Within ωB97X-D3(BJ), gaseous FeCl2⁺ (sextet, cation of: iron dichloride) is found to have a harmonic wavenumber of normal mode 1 of 3 in order of increasing frequency of 76 cm-1, a harmonic wavenumber of normal mode 2 of 3 in order of increasing frequency of 449 cm-1 and a harmonic wavenumber of normal mode 3 of 3 in order of increasing frequency of 586 cm-1.